Hg3STe2 in P1 | r²SCANh (remark: doubtful: it includes the strain energy of another functional's geometry) | energy difference ΔE with respect to the C2 arrangement having 38% dissimilar-atom pairs 3.672 meV atom⁻¹